Q: What does RPA+ on r2SCAN's orbitals give for cobalt interstitial migration in WS2 (bulk 2H, +1 charge state, unpaired electrons: 2) (remark: this method missed its lab check)?
A: The migration barrier in the (0 0 1) plane is 0.49 eV.

Q: What does DFT-HSE06 give for the (1 1 -1) facet of monoclinic Mg2Cd2Te3Se in C2 (outermost layer CdTe, subsurface Te, from the bulk band edges)?
A: The VBM depth below vacuum is 6.33 eV.

Q: What does r2SCAN with HSE06 band edges give for a tin-on-tellurium antisite in trigonal SrSnTeO6 in P312 (in the growth that favours it most) (remark: further charges may be stable)?
A: The formation energy (E_F = E_g/2) is 3.27 eV.

Q: What does r2SCAN+rVV10 with HSE06 band edges give for a selenium-on-bismuth antisite in monoclinic Bi2O2Se in C2/c (in the growth that favours it most)?
A: The formation energy (E_F = E_g/2) is 1.27 eV.

Q: What does r2SCAN with HSE06 band edges give for a sulfur vacancy in monoclinic Mg6Se5S in C2/m (remark: further charges may be stable)?
A: The no. of unpaired electrons for defect charge +2 is 0.00, the no. of unpaired electrons for defect charge +1 is 1 and the no. of unpaired electrons for defect charge 0 is 0.00.

Q: What does DFT-HSE06 give for phosphorus on the silicon site adjacent to fluorine on the oxygen site in sinoite (Si2N2O) (remark: some electrons of F_O–P_Si(-4) may be the host's own; F_O–P_Si(-4) may not be converged)?
A: The (2-/4-) charge transition level above the VBM is 5.96 eV and the (2-/4-) charge transition level below the CBM is 0.64 eV.

Task: estimate the r2SCAN with HSE06 band edges result for interstitial oxygen in tetragonal Hf3TiO8 in I-42m.
Answer: zero-phonon line energy E_ZPL for capture of an electron by the defect with charge 0 2.59 eV and relaxation energy for electron capture in charge state 0 2.21 eV

Task: estimate the DFT-HSE06 result for zinc on the indium site adjacent to germanium on the indium site in cubic In2O3.
Answer: magnetic moment (q = +1) 1 Bohr magnetons and magnetic moment (q = 0) 0 Bohr magnetons